Computed values

RuO(CH3)F3/Ru(0001) adsorption system | r2SCAN+rVV10//rev-vdW-DF2 (remark: the same calculation in rev-vdW-DF2 missed its lab check) | formation energy referenced to solid Ru and gas-phase CH4, HF, H2O and H2 0.02 eV
CHC on the (110) surface of molybdenum precovered with 10.7 oxygen atoms per nm², 1.12 nm² cell | optB88-vdW//rev-vdW-DF2 (remark: the same calculation in rev-vdW-DF2 missed its lab check on clean surfaces; the layer has a lower arrangement that the search missed) | ΔE_form (ref. CH4(g) and H2(g)) 2.23 eV | ΔΔE_ads vs. clean surface (positive = weaker binding) 1.13 eV
interstitial oxygen in low-density amorphous InGaZnO4 (4.75 g/cm³), at a site where it rests at charge 0 as a peroxide ion, with O bonded to Ga at 1.89 Å, In at 2.15 Å, and O bonded to Zn at 2.05 Å, In at 2.22 Å, Fermi level at the conduction band minimum, against ½O2 | DD-PBE0 (remark: a learned potential made the glass; not checked against measurements, and a related check on crystals missed; one site in one model; includes a lasting rearrangement of the glass) | E_form, charge state 0 1.03 eV | E_form, charge state -2 -2.66 eV